First-principles data

Compound  System  Method  Remark  Result
otherwise H-covered Si(001)-2×1  reaction GeH3* + H* → GeH2* + H2(g) (elimination from an adsorbed fragment; the group's H leaves with the other site's H) at the two atoms of one dimer (Ge-GeH3 and Ge-H), 2.36 nm² cell  RPBE//r2SCAN+rVV10  not checked against measurements; the path's product lies well above the lowest  reaction energy (to the separated products) 1.84 eV; reaction energy (to the adsorbed products, before desorption) 1.83 eV; desorption energy of the gaseous product 0.01 eV
otherwise H-passivated Si(110) surface  reaction InCl3(g) → InCl2* + Cl* (dissociative adsorption) at two bonded surface atoms (bare Si and bare Si), 1.25 nm² surface cell  HSE06-D3(BJ)//r2SCAN+rVV10 with a CCSD(T) cluster correction  not checked against measurements  reaction energy (from the separated reactants to the product) -3.17 eV
amorphous Al2O3 film surface with an areal OH density of 7.2/nm²  reaction [C6H6N]* + MoOF4 → F* + [C6H6N]MoOF3 at a full inhibitor layer of aniline (bound by aniline + OH* → C6H6N* + H2O; 4.5 per nm²), 1.11 nm² supercell  optB88-vdW//r2SCAN+rVV10  not checked against measurements; in the adsorbed product the ligand only bridges to the surface; one patch of a glass that a learned potential made; the slab has a lower form  reaction energy (from the separated reactants to the adsorbed products) -0.54 eV
loss of one Br atom from adsorbed Al(C2H5)Br2 to the surface, forming Al(C2H5)Br* and Br*, on Al-terminated Al3Ti(110)  -  rev-vdW-DF2  this method puts whole depositions too far uphill  reaction energy (each species adsorbed separately) 0.13 eV
Cu2O(100) with 5.6 bridging OH/nm² (model of native copper oxide)  reaction C6H6N* + H2 → aniline + H* at a full inhibitor layer of aniline (bound by aniline + OH* → C6H6N* + H2O; 4.2 per nm²), 1.43 nm² supercell  rev-vdW-DF2//r2SCAN+rVV10  r2SCAN+rVV10 missed its lab check on layers' densities and losses  reaction energy (from the separated reactants to the adsorbed products) 0.42 eV; reaction energy (from the separated reactants to the separated products) 0.53 eV; desorption energy of the gaseous product 0.11 eV
clean (100)-oriented TiN surface  reaction hexyne → C6H9* + H* (by C-H scission, with the H going to the surface's N; hexyne = 3-hexyne), 1.16 nm² supercell  RPBE//r2SCAN+rVV10  not checked against measurements  reaction energy (from the separated reactants to the adsorbed products) 1.11 eV
reaction cyclo[C(CH(CH3)2)CHCH2C(CH3)CHCH]* → cymene* + H* on Ru(10-15)  cymene: p-cymene  RPBE//rev-vdW-DF2  not checked against measurements  reaction energy (each species adsorbed separately) -0.36 eV
reaction AlCpI* → Al(Cp)* + I* on Al-terminated θ-CuAl2(001)  -  optB88-vdW//rev-vdW-DF2  this method puts whole depositions too far uphill  reaction energy (each species adsorbed separately) 0.17 eV
formation of cyclo[C(CHCH3)CHCHCHCH]* and OH* from adsorbed ethylcyclopentadienyl and O* on Co(0001)  -  optB88-vdW//rev-vdW-DF2  not checked against measurements  reaction energy (each species adsorbed separately) 0.14 eV
the reaction MoO2(NH2)Br2* → MoO2(HBr)(NH)Br* on Mo/N-terminated β-Mo2N(001)  -  r2SCAN+rVV10//rev-vdW-DF2  this method puts whole depositions too far uphill  reaction energy (each species adsorbed separately) 1.73 eV
the reaction H2O* → OH* + H* on Ir(111)  -  r2SCAN+rVV10//rev-vdW-DF2  not checked against measurements  reaction energy (each species adsorbed separately) 0.18 eV
amorphous HfO2 film surface with an areal OH density of 6.7/nm²  reaction O-H* + Hf(OtBu)4 → O-Hf(OtBu)3* + tBuOH (Hf(OtBu)4 = tetrakis(tert-butoxo)hafnium) at a full inhibitor layer of aniline (bound by aniline + OH* → C6H6N* + H2O; 4.2 per nm²), 1.19 nm² supercell  ωB97M-V//r2SCAN+rVV10  not checked against measurements; a surface atom is drawn up, over an unknown barrier; one patch of a glass that a learned potential made  reaction energy (from the separated reactants to the adsorbed products) 0.84 eV